Q: What does ωB97X-D3(BJ) give for gaseous MoCl3(NMe2)⁺ (doublet, cation of: trichloro(dimethylamido)molybdenum)?
A: The θ$_{max}$(Cl–Mo–N) is 112 deg.

Q: What does ωB97X-D3(BJ) give for gaseous MoCl5(NMe3)⁻ (triplet, anion of: pentachloro(trimethylamine)molybdenum)?
A: The θ$_{max}$(Cl–Mo–N) is 176 deg.